First-principles data

1. O atom in an interstitial position near the boundary between orthorhombic Hf0.5Zr0.5O2(100) and amorphous SiO2, located 1.3 Å inside the amorphous SiO2 layer from interface 1, coordinated by 1 O + 1 Si at charge 0 and by 1 Hf + 1 Si at charge -2: HISS (remark: one site in one model; shallow levels aren't counted) q_stable at EF = E_VBM of orthorhombic Hf0.5Zr0.5O2 0.00 e, thermodynamically stable charge state at EF = E_CBM of orthorhombic Hf0.5Zr0.5O2 -2 e